Computed values

- rhombohedral ordered Ba0.5Sr0.5O [R-3m, #166], under biaxial strain of -4.5% in the (0001) plane: PBEsol+D3(BJ) CBM effective mass 0.49 m_0